Se on the S site in AsBaCuS4 [I-4] (6.25% Se) was studied in r2SCAN, where its unit-cell edge length a equals 6.904 Å, its cell parameter along the c axis equals 8.013 Å, its mean dopant-site bond length (CN = 2) equals 2.381 Å and its atomic volume change ΔΩ/Ω0 equals 0.885 %. Within r2SCAN, tungsten trioxide [R-3c] is found to have a unit-cell edge length a of 5.253 Å, a cell parameter along the c axis of 13.19 Å, a density of 7.327 g/cc, a nearest-neighbor distance averaged over all atoms of 1.906 Å and a mean nearest-neighbour (NN) distance of tungsten for a coordination number of 6 of 1.906 Å. Experimentally, WO3 (P21/c) has a density of 7.16 g/cm³. Within r2SCAN, Pb substituting for Sb in Hf6GaSb2 [P-62m] (1 in 6) is found to have a unit-cell edge length a of 7.543 Å, a cell parameter along the c axis of 3.872 Å, a mean dopant-site bond length (CN = 9) of 2.997 Å and an atomic volume change ΔΩ/Ω0 of 0.484 %. Li4Mn2Br7Cl [Imm2] (middle pair) was studied in HSE06, where its unit-cell edge length a equals 7.728 Å, its cell parameter along the b axis equals 15.42 Å, its cell parameter along the c axis equals 11.08 Å and its minimum Cl–Cl separation equals 5.146 Å.